{"formula": "bare Mo(110) versus α-cristobalite SiO2(101) with 4.9 NH2 per nm²", "case": "initial uptake of MoCl5 after the inhibitor aniline (100 Pa; a full layer wherever it stays), precursor at 10 Pa", "xc": "transition-state theory on rev-vdW-DF2//r2SCAN+rVV10 (no better than guessing on published processes)", "remark": "this method missed its lab check on sticking probabilities; first steps on ideal surfaces, not a film's selectivity; the limits are for a further step that takes 1 s or no time; the slab has a lower form; this approach missed its lab check on selectivity", "lower limit of log10 of the uptake rate on Mo(110) over that on aminated cristobalite (250 °C)": -2.9, "upper limit of log10 of the uptake rate on Mo(110) over that on aminated cristobalite (250 °C)": 0.0}